Computed values

| formula | case | theory | remark | shortest bond from adsorbate Cu to surface Cu [Å] | shortest bond from adsorbate Cu to surface Al [Å] | shortest bond from adsorbate O to surface Al [Å] | shortest bond from adsorbate N to surface Al [Å] | longest C-C bond length within the adsorbate [Å] | longest C-O bond length within the adsorbate [Å] |
|---|---|---|---|---|---|---|---|---|---|
| Cu(dmap)2 adsorbed on Al-terminated θ-CuAl2(001) precovered with 16.4 H per nm² | 1.83 nm² cell, dmap: 1-dimethylamino-2-propoxide | rev-vdW-DF2 | the surface itself rearranges; a bond is so stretched that an adsorbate may be little more than its pieces; the layer rearranges into a higher form than its reference, and a lower one may exist; an adsorbed state may be short-lived; it may split as it lands; may include a further rebuilding of the surface | 2.45 | 2.53 | 1.80 | 2.14 | 1.55 | 1.46 |